Simulation summary

Compound  Case  Functional  Remark  Energy required for desorption of the etch product [eV]
fluorinated monoclinic ZrO2(-111), with 18.0 F per nm²  reaction Zr(hfac)* + 3 F* → Zr vacancy + ZrF3(hfac)(g) at a top Zr atom (originally bonded to 6 F; already out on the surface, 6.4 Å from its lattice site), in a rebuilt form of the surface, 1.33 nm² cell  HSE06-D3(BJ)//r2SCAN+rVV10  not checked against measurements; the surface has many rebuilt forms, and lower ones may exist; the surface is metastable, as it has a lower form  2.74